| Crystal | System | Theory | Remark | Result |
|---|---|---|---|---|
| α-cristobalite SiO$_{2}$ (101) with silanol number α$_{OH}$ = 4.9 nm⁻² (single silanols) | W atom (in a molecule with no bond to the surface; bonded to 4 N) of intact adsorbed W(NtBu)2(NMe2)2, areal coverage of 0.61 per square nanometer | HSE06 ΔSCF on r2SCAN+rVV10 geometries | not checked against measurements; less sure for a transition metal in a compound | core-level W 4f7/2 binding-energy shift (relative to W bonded to 4 N in gaseous W(NtBu)2(NMe2)2) 0.62 eV |
| am-Al$_{2}$O$_{3}$ with a surface OH concentration of 7.2 per nm² | W atom (in F5W; bonded to 5 F, and to O of the surface) of the adsorbed product of the step O-H* + WF6 → O-WF5* + HF, areal coverage of 0.90 per square nanometer | PBEsol ΔSCF on r2SCAN+rVV10 geometries | not checked against measurements; one small patch, and a learned potential made the glass; the surface is metastable, as it has a lower form; the product may have lower forms; less sure, as electrons probably drifted into a level that the hole pulls down; less sure for a transition metal in a compound | tungsten 4f7/2 core-electron binding energy shift (ΔCEBE) from W bonded to 6 F in gaseous WF$_{6}$ -3.13 eV |
| Ru(0001)-p(2×2)-O (θ = 1/4, hcp sites) | W atom (in Cl4W; bonded to 4 Cl, and to O and 2 Ru of the surface) of reacted WCl6 (split into Cl4W (on O and Ru) and 2 × Cl (on Ru)), areal coverage of 0.99 per square nanometer | RPBE ΔSCF on r2SCAN+rVV10 geometries | not checked against measurements; other products may be lower; less sure for a transition metal in a compound | XPS chemical shift of W 4f7/2 vs. W bonded to 6 Cl in WCl$_{6}$(g) (adsorbate-free surface work function added) -4.87 eV |
| clean (100) surface of MgO | W atom (bonded to 4 N, and to O of the surface) of intact adsorbed W(NtBu)2(NMe2)2, areal coverage of 0.57 per square nanometer | HSE06 ΔSCF on r2SCAN+rVV10 geometries | not checked against measurements; less sure for a transition metal in a compound | core-level W 4f7/2 binding-energy shift (relative to W bonded to 4 N in gaseous W(NtBu)2(NMe2)2) -0.23 eV |